| formula | case | method | remark | ¹⁷O C_Q [MHz] | η<sub>Q</sub> |
|---|---|---|---|---|---|
| amorphous In-Ga-Zn oxide (In:Ga:Zn = 1:1:2) | O atom (bonded to 2 In, 1 Ga and 1 Zn; 2.81 Å from the defect) at an O vacancy holding one H (charge -1; as H on metal; the missing O was bonded to 1 Ga and 2 Zn; nearest metals Zn at 1.6 Å, Zn at 1.9 Å, Ga at 2.0 Å, Zn at 2.9 Å and Ga at 3.3 Å) | DFT (r2SCAN) | such values missed their lab check; a learned potential made the glass; it may ionize in a larger cell; metals trap two of the electrons, and in HSE06 such forms are almost never as stable as charge +1 | 3.92 | 0.37 |
| amorphous InGaZnO4 of low density (5.53 g/cm³) | O atom (bonded to 2 In and 1 Ga; 3.84 Å from the defect) at an O vacancy (charge 0; the missing O was bonded to 4 In; nearest metals In at 2.0 Å, In at 2.1 Å, In at 2.5 Å, In at 2.5 Å and Ga at 3.5 Å) | DFT (r2SCAN) | such values missed their lab check; a learned potential made the glass | 5.35 | 0.01 |